DFT results

crystal	space group	functional	remark	highest-frequency Γ mode without LO–TO splitting [1/cm]
InGa2Al2P5	Imm2	DFT (PBEsol)	without LO-TO splitting	446
SnSb2Se2Te2	R3m, no. 160	rVV10	without LO-TO splitting	170
TiCu2Al	P4mm, no. 99	DFT (PBE)	without LO-TO splitting	299
YGaAlN3	P2_1, no. 4	DFT (PBE)	without LO-TO splitting	691
Ti2CSi	Pmc2_1, no. 26	DFT (PBEsol)	without LO-TO splitting	519
YScInN3	I4mm, no. 107	DFT (PBEsol)	without LO-TO splitting	578
W5S6Se4	Cm, no. 8	PET-OMAD-S+D3(BJ) (machine-learned potential)	without LO-TO splitting	419
ScTaGaAl	Pmm2	DFT (PBEsol)	without LO-TO splitting	316
Co3Au	Pm-3m	EAM (force field)	without LO-TO splitting	249
SrCdSnH2	P3m1	DFT (PBEsol)	without LO-TO splitting	1301
In2CS	R3m, no. 160	DFT (r2SCAN)	without LO-TO splitting	539
RuIrCo	Imm2, no. 44	MACE-MPA-0 (machine-learned potential)	without LO-TO splitting	186